Within PBEsol, a W substitutional on Nb in Ti2NbN3 (I4/mmm, #139) (1 in 5) is found to have a ΔE_sub of 2.09 eV.
Within PBEsol, a Rb2BrI(110) slab (P4/mmm, #123) (14.2 Å film) is found to have a valence band maximum below the vacuum level of 5.75 eV.